{"formula": "the gas-phase reaction Sb(OMe)3 → Sb(OMe)2 + OMe", "xc": "a collision-limit estimate on CCSD(T)//PBE0-D3(BJ)", "remark": "not checked against measurements", "log10 of an upper bound on the high-pressure rate constant in s⁻¹ (200 °C)": -16.8, "log10 of an upper bound on the high-pressure rate constant in s⁻¹ (300 °C)": -10.6, "log10 of an upper bound on the high-pressure rate constant in s⁻¹ (400 °C)": -6.2}
{"formula": "SiH₄ adsorbed on the mixed cobalt/silicon-terminated (100) face of CoSi already covered with 8.5 chlorine atoms per square nanometer", "case": "1.17 nm² cell", "xc": "r2SCAN+rVV10//rev-vdW-DF2", "remark": "the slab's lower magnetic state isn't used; a rough estimate, and no saddle", "energy to press the molecule through the layer, relative to the gas [eV]": 0.23}
{"formula": "GaAs (F-43m) with Be on 3.12% of the Ga sites (6.9×10²⁰ cm⁻³)", "case": "periodic array of neutral dopants, at the undoped r2SCAN lattice, no spin-orbit coupling", "xc": "LAK on r2SCAN geometries", "remark": "not checked against measurements", "band velocity relative to the undoped band's (corrected for the array's band folding, at the Fermi surface)": 0.99, "spectral weight kept by the unfolded band (at the Fermi surface) [%]": 99, "share of the band on Be (at the Fermi surface) [%]": 0.7, "share of the band on the replaced atom before doping (at the Fermi surface) [%]": 0.9}
{"formula": "the reaction Ru(C6H6)* → Ru(cyclo[CCHCHCHCHCH])* + H* on Ru(0001)", "xc": "rev-vdW-DF2", "C-H distance in the transition state (breaking bond) [Å]": 1.52, "magnitude of the transition state's imaginary frequency (rigid slab) [cm-1]": 780, "net Bader charge on the adsorbate in the transition state [e]": -0.03, "zero-point correction to the forward barrier [eV]": -0.20}
{"formula": "ruthenium aluminide (RuAl)", "sg": "Pm3̄m", "case": "W diffusion via vacancies, on Al's site, paired with a vacancy of Al", "xc": "r²SCAN", "Bader charge of W (in the lowest state) [e]": 0.91, "magnetic moment of W (in the lowest state) [μB]": 0.01, "relaxation volume (in the lowest state) [Å³]": 2.9, "shortest W-Ru distance (in the lowest state) [Å]": 2.57, "shortest W-Al distance (in the lowest state) [Å]": 2.99}
{"formula": "amorphous oxide of In and Zn in the atomic ratio 1:3", "case": "O atom (bonded to 1 In and 3 Zn; to 1 In and 4 Zn without the defect; 3.80 Å from the defect) at interstitial H (charge -1; as H on metal; nearest metals Zn at 1.6 Å, Zn at 1.8 Å, In at 2.2 Å, Zn at 2.6 Å and Zn at 3.4 Å)", "xc": "HSE06 on r2SCAN geometries", "remark": "such values missed their lab check; a learned potential made the glass; usually not the lowest form at this charge; includes a lasting rearrangement of the glass", "quadrupole coupling C_Q of ¹⁷O [MHz]": 3.06}
{"formula": "a-Si₂N₂O with NH₂, OH and NH surface densities of 1.7, 3.4 and 3.4 nm⁻²", "case": "(tert-butyl)phosphine adsorbed, 1.18 nm² cell", "xc": "r2SCAN+rVV10", "remark": "not checked against measurements; one patch of a glass that a learned potential made; the slab has a lower form", "molecular adsorption energy (negative if bound) [eV]": -0.54}
{"formula": "4H-silicon carbide", "sg": "P6₃mc", "case": "Ta hopping between interstitial positions, path: the lowest for long-range travel within one plane, charge 0", "xc": "HSE06", "remark": "not checked against measurements", "migration barrier [eV]": 1.99}
{"formula": "a-In–Ga–Zn–O with cation ratio In:Ga:Zn = 4:1:1", "case": "O atom (bonded to 3 In and 1 Zn; 2.83 Å from the defect) at interstitial H (charge -1; as H on metal; nearest metals Zn at 1.8 Å, In at 1.8 Å, In at 2.8 Å, Ga at 2.9 Å and In at 3.0 Å)", "xc": "HSE06 on r2SCAN geometries", "remark": "such values missed their lab check; a learned potential made the glass; usually not the lowest form at this charge", "quadrupole coupling C_Q of ¹⁷O [MHz]": 2.51}
{"formula": "an isolated pair of neutral Kr and Zr atoms", "case": "lowest electronic state found, relative to the separate atoms", "xc": "scalar-relativistic CCSD(T)", "remark": "not checked against measurements", "interaction energy (0.9 Å apart) [eV]": 294.7, "interaction energy (1 Å apart) [eV]": 197.2, "interaction energy (1.1 Å apart) [eV]": 134.0, "interaction energy (1.2 Å apart) [eV]": 92.47, "interaction energy (1.3 Å apart) [eV]": 63.17, "interaction energy (1.4 Å apart) [eV]": 43.60}
{"formula": "electron-impact ion-pair formation from gas-phase CoCl₂(NH₃) giving CoCl(NH₃)⁺ and Cl⁻", "xc": "ωB97M-V//ωB97X-D3(BJ)", "remark": "not checked against measurements", "thermochemical threshold energy at 0 K [eV]": 7.47}
{"formula": "LaNi₂Ge₂", "sg": "I4/mmm", "case": "r2SCAN structure", "xc": "HSE06 + Boltzmann transport with a constant relaxation time", "remark": "the same calculation in r2SCAN missed its lab check on Hall coefficients for a constant mean free path", "ordinary weak-field Hall coefficient at 295 K (negative if electron-like) (field along a) [×10⁻¹⁰ m³/C]": 2.36, "ordinary weak-field Hall coefficient at 295 K (negative if electron-like) (field along c) [×10⁻¹⁰ m³/C]": -1.40, "ordinary weak-field Hall coefficient at 295 K (negative if electron-like) (averaged over directions) [×10⁻¹⁰ m³/C]": 1.11}
{"formula": "free pair of neutral antimony and mercury atoms", "case": "lowest electronic state found, positive if the Hg end is positive", "xc": "scalar-relativistic r2SCAN", "dipole moment (1.5 Å apart) [D]": 0.74, "dipole moment (1.6 Å apart) [D]": 1.03, "dipole moment (1.8 Å apart) [D]": 1.48, "dipole moment (2 Å apart) [D]": 1.81, "dipole moment (2.2 Å apart) [D]": 2.08, "dipole moment (2.4 Å apart) [D]": -0.36}
{"formula": "gas-phase oxidative addition Rh(C2H4)(acac) + Si2H6 → Rh(C2H4)(SiH3)2(acac)", "case": "acac: acetylacetonate", "xc": "PBE0-D3(BJ)//ωB97X-D3(BJ)", "remark": "the same calculation in ωB97M-V missed its lab check on transition metals' reaction enthalpies; the bond is only partly broken in the product", "reaction enthalpy at 298 K [kJ/mol]": -189.0}
{"formula": "the reaction Hacac* → acac* + H* on Si-terminated PtSi(011) (axes b < a < c)", "case": "Hacac: acetylacetone (enol), acac: acetylacetonate", "xc": "rev-vdW-DF2", "O-H distance in the transition state (breaking bond) [Å]": 1.28, "magnitude of the transition state's imaginary frequency (rigid slab) [cm-1]": 1269, "net Bader charge on the adsorbate in the transition state [e]": -0.47, "zero-point correction to the forward barrier [eV]": -0.17}
{"formula": "Si(nPr)Cl3 adsorbed on Si(100)-(2×1), with one OH and one H on each dimer, and every OH on the same side of the row", "case": "coverage 0.85 per nm², intact", "xc": "r2SCAN+rVV10", "net Bader charge on the adsorbate [e]": 0.01, "vacuum level shift on adsorption [eV]": 0.18}
{"formula": "β-Si₃N₄ (0001) with surface densities of 6.0 nm⁻² for NH₂ and 6.0 nm⁻² for NH", "case": "surface N atom (bonded to 2 H and Si, and to Hf of the adsorbate; donating an H bond to N; 0.1 Å above the adsorbate-free surface's top heavy atom; one of 2 alike) beside the adsorbed product of the step Hf-N-H* + SiH2I2 → Hf-N-SiH2I* + HI (earlier: HfCl4 binds at N-H and loses Cl as HCl, then NH3 replaces the grafted group's Cl with NH2, releasing HCl (three times)), coverage 0.67 per nm²", "xc": "PBEsol ΔSCF on r2SCAN+rVV10 geometries", "remark": "its lab check passed, but had no case like this; the product may have lower forms", "core-level N 1s binding energy (from the vacuum level of the adsorbate-free surface, calibrated to one measured line) [eV]": 402.13, "core-level N 1s binding-energy shift (relative to the substrate's own line) [eV]": 1.58}
{"formula": "bixbyite indium sesquioxide", "case": "Ti–O defect pair (Ti_In–Oᵢ), charge 0, spin 1/2, on the In site with 6 O at a mean 2.19 Å, about C1 symmetry, nucleus: In with 6 O at 2.13 to 2.21 Å, 2.15 Å from the atom with the most spin", "xc": "HSE06", "remark": "this charge is never the stable one; the isotropic part lacks core polarization", "isotropic ¹¹⁵In hyperfine coupling a [MHz]": -49.7, "axial ¹¹⁵In hyperfine coupling b (A∥ = a + 2b) [MHz]": -1.50}
{"formula": "atomic O adsorbed on bare α-quartz SiO2(0001), closed by siloxane bridges", "case": "coverage 0.70 per nm²", "xc": "RPBE-D3//r2SCAN+rVV10", "remark": "not checked against measurements", "adsorption energy (negative if bound) [eV]": -0.10, "adsorption energy (against half a free O2 molecule) [eV]": 2.79}
{"formula": "the reaction SiI2* → SiI* + I* on Si-terminated ZrSi2(021) (axes c < a < b)", "xc": "RPBE//rev-vdW-DF2", "activation barrier from the adsorbed reactant [eV]": 0.15, "energy of the transition state relative to the gas-phase reactant [eV]": -1.45}
{"formula": "NiSi", "sg": "Pnma", "case": "free-standing 0.84 nm thick (001) film, 12 atomic layers, both faces Si-terminated and cut 0.59 Å above the next Ni layer, with 5.9 F atoms/nm² adsorbed in an ordered layer on the top face", "xc": "PBEsol on rescaled r2SCAN geometries", "density of states at the Fermi level (per atom of the conductor) [states/(eV atom)]": 0.439}
{"formula": "aluminum nitride (AlN)", "sg": "P6₃mc", "case": "Al-site Sn at the (112̄0) prism-plane stacking fault, with a shift of 1/2[1-101], charge +1", "xc": "PBEsol on r2SCAN geometries", "remark": "not checked against measurements", "segregation energy (on the site nearest the fault plane, negative if bound) [eV]": -0.089}
{"formula": "reduced-density amorphous InGaZnO₄ (ρ = 5.53 g cm⁻³)", "case": "O atom (neighbours Ga at 1.83 Å (which has 4 O), In at 2.19 Å (6 O), In at 2.21 Å (6 O)), defect-free, quenched sample 3, rearranged to a lower form, 1 eV broadening, energy scale calibrated to ZnO's measured peak", "xc": "LAK with a full core hole on r2SCAN geometries", "remark": "not checked against measurements; a learned potential made the glass", "peak cross-section of the O K-edge absorption (1st of 2 peaks) [Mb]": 1.04, "peak cross-section of the O K-edge absorption (2nd of 2 peaks) [Mb]": 0.74}
{"formula": "gas-phase reaction ZnMe(OEt) → ZnHMe + MeCHO", "xc": "CCSD(T)//PBE0-D3(BJ)", "remark": "not checked against measurements", "reaction enthalpy at 298 K [kJ/mol]": 109.9}
{"formula": "an isolated pair of neutral Co and Os atoms", "case": "lowest electronic state found, positive if the Os end is positive", "xc": "scalar-relativistic r2SCAN", "dipole moment (0.8 Å apart) [D]": 0.41, "dipole moment (0.9 Å apart) [D]": 0.41, "dipole moment (1 Å apart) [D]": 0.50, "dipole moment (1.1 Å apart) [D]": -0.46, "dipole moment (1.2 Å apart) [D]": -0.37, "dipole moment (1.3 Å apart) [D]": -0.24}
{"formula": "Na₃AgIn₂", "sg": "Fd3̄m", "case": "r2SCAN structure", "xc": "LAK + Boltzmann transport with a constant mean free path", "remark": "not checked against measurements", "transverse orbital magnetoresistance Δρ/ρ (averaged over three axes, with field times mean free path at 100 T nm) [%]": 5.2, "transverse orbital magnetoresistance Δρ/ρ (averaged over three axes, with field times mean free path at 1000 T nm) [%]": 76, "longitudinal orbital magnetoresistance Δρ/ρ (averaged over three axes, with field times mean free path at 100 T nm) [%]": 2.8, "longitudinal orbital magnetoresistance Δρ/ρ (averaged over three axes, with field times mean free path at 1000 T nm) [%]": 31}
{"formula": "cristobalite-like GeSe2", "sg": "I-42d", "case": "Sn on Ge's site", "xc": "DD-RSH-CAM", "transition level above valence band (0/-2) [eV]": 2.49, "transition level below conduction band (0/-2) [eV]": 0.38}
{"formula": "metallic rhodium (Rh)", "sg": "Fm3̄m", "case": "vacancy-trapped sulfur, vacancies in equilibrium, under 1 bar of S2, if no compound forms", "xc": "RPBE on rescaled r2SCAN geometries", "remark": "not checked against measurements", "log10 of the solubility in S atoms per host atom (100 °C)": -12.7, "log10 of the solubility in S atoms per host atom (400 °C)": -8.6, "log10 of the solubility in S atoms per host atom (800 °C)": -6.6}
{"formula": "substitutional N at the Si site 4.2 Å below the Si-terminated (011) surface of MnP-type RhSi", "case": "axes b < a < c, N relaxes off the site", "xc": "rev-vdW-DF2", "remark": "this method missed its lab check on pure metals", "substitution energy (N taken from gaseous NH3 minus 3/2 H2, Si returned to solid Si) [eV]": 4.64}
{"formula": "O₂ adsorbate on the clean (111) surface of nickel", "case": "coverage 1.20 per nm², intact", "xc": "r2SCAN+rVV10", "remark": "at best metastable, as a reacted form is lower in r2SCAN+rVV10", "net Bader charge on the adsorbate [e]": -0.97, "work function change on adsorption [eV]": 0.44, "magnitude of the adsorbate's Hirshfeld spin moment [μB]": 0.27}
{"formula": "interstitial F in amorphous In-Ga oxide (In:Ga = 2:1)", "case": "at a site where it rests at charge -1 as a fluoride ion, with F bonded to In at 2.12 Å, In at 2.29 Å, In at 2.38 Å, Fermi level at the conduction band minimum, against ½F2", "xc": "r²SCAN", "remark": "a learned potential made the glass; not checked against measurements; one site in one model", "formation energy (charge -1) [eV]": -2.89}
{"formula": "CH₃C(CH₂)N(ads) → CH₃CN(ads) + CH₂(ads) on Cu(111)", "xc": "rev-vdW-DF2", "C-C distance in the transition state (breaking bond) [Å]": 2.40, "magnitude of the transition state's imaginary frequency (rigid slab) [cm-1]": 112, "net Bader charge on the adsorbate in the transition state [e]": -0.84, "zero-point correction to the forward barrier [eV]": -0.13}